Task: estimate the r²SCAN+rVV10 result for Mg10Si3O14(OH)4 [Pnn2].
Answer: formation energy per atom -2.75 eV atom⁻¹
Experimentally, Mg10Si3O14(OH)4 (superhydrous B, Pnnm) has a formation enthalpy of -9328 kJ/mol (298 K, drop-solution calorimetry).

Q: What does B3LYP give for B2 cobalt monoaluminide (remark: in its own antiferromagnetic order)?
A: The net spin moment is 0.00 Bohr magnetons per atom.